Calculations on Li₄BN₂Cl (P4/mmm, No. 123) with PBEsol (remark: doubtful) yield an orientationally averaged effective hole mass (harmonic average) of 1.747 mₑ.
Calculations on lead scandium zirconium oxide (PbSc₂ZrO₆) (R32, No. 155) (P = 16 GPa) with r2SCAN yield an orientationally averaged effective hole mass (harmonic average) of 1.677 mₑ.
Calculations on calcium titanium zirconium oxide (Ca₂TiZrO₆) (P4/mmm, No. 123) with PBE (remark: doubtful) yield an orientationally averaged effective hole mass (harmonic average) of 1.328 mₑ.
With r2SCAN, we obtain for indium aluminum phosphide (In₃AlP₄) (Pm, No. 6) an orientationally averaged effective hole mass (harmonic average) of 0.278 mₑ.
With non-SCC DFTB+LJ (tight binding), we obtain for C5Si (P3m1) (-1.5% biaxial strain in the (0001) plane) an orientationally averaged effective hole mass (harmonic average) of 0.559 mₑ, a strain energy Es of 6.370 meV/atom and an avg. in-plane stress (+ = tension) of -9.049 GPa.
With PBE, we obtain for cubic zirconia (P = 5 GPa) an orientationally averaged effective hole mass (harmonic average) of 0.708 mₑ.
With PBE, we obtain for 4H-silicon carbide an orientationally averaged effective hole mass (harmonic average) of 0.620 mₑ. Experimentally, it has a hole mass of 1 m_e (4H, 300 K).
With PBEsol, we obtain for SnSiO₄ (P-3m1, No. 164) (remark: doubtful) an orientationally averaged effective hole mass (harmonic average) of 2.381 mₑ.
With PBE, we obtain for ZnTlGaO4 (R3m) (+2% uniaxial strain along [11-20]) (remark: doubtful) an orientationally averaged effective hole mass (harmonic average) of 1.982 mₑ.
With PBE+D3, we obtain for CsH₂SbO₄ (P2₁, No. 4) (-0.75% (001) biaxial strain) (remark: doubtful) an orientationally averaged effective hole mass (harmonic average) of 8.841 mₑ.
Calculations on MgZnSSe (R3m, No. 160) with vdW-DF-cx yield an orientationally averaged effective hole mass (harmonic average) of 0.346 mₑ.
Calculations on titanium dioxide (TiO₂) (P3₂21, No. 154) (-1.5% (0001) biaxial strain) with GFN1-xTB (tight binding) yield an orientationally averaged effective hole mass (harmonic average) of 2.675 mₑ, a strain energy Es of 1.499 meV/atom and an avg. in-plane stress (+ = tension) of -0.815 GPa. Measurements on unstrained TiO2 (anatase, I41/amd) find a hole mass of 0.8 m_e (298 K).